Computed values

crystal & method & elongation of the equilibrium crystal shape & flatness of the crystal's equilibrium form & surface area fraction of the dominant form on the equilibrium crystal shape [%] & average surface energy γ$_{avg}$ of the Wulff particle [J/m^2] & E$_f$ of a 5 nm nanoparticle [eV atom⁻¹] & Wadell sphericity of the Wulff polyhedron \\
\hline
Zr$_3$InC$_2$ MAX phase & r²SCAN & 1 & 1.01 & 38 & 1.92 & -0.654 & 0.91 \\